We ran dielectric-dependent PBE0 on amorphous Zr0.7P0.3O2.15 on 4H-SiC (remark: a learned potential made the glass) and found that its calculated energy gap of the insulator is 6.62 eV.
We ran r²SCAN+rVV10 on NdZn(100) (Pm-3m) grown on Sb2S3(100) (Pnma) and found that its minimum distance across the interface d_min is 2.32 Å and its interface dipole barrier is -0.384 eV.
When Y5Ge3(0001) (P63/mcm) grown on CaMg2Bi2(0001) (P-3m1) is calculated with r²SCAN+rVV10 (remark: this method failed a lab check: work of separation), the work of separation is 2.11 J m-2.
When IrSi(011) (Pnma) grown on SiO2(10-10) (P3221) is calculated with r²SCAN+rVV10, the minimum distance across the interface d_min is 1.63 Å.